At the G0W0+BSE level, ordered Sr0.5Ca0.5AlSiO4F (C2) ((010) plane strained biaxially by -2.25%, remaining dimensions unchanged) shows a real part of the complex refractive index at 589 nm with excitonic effects of 1.706.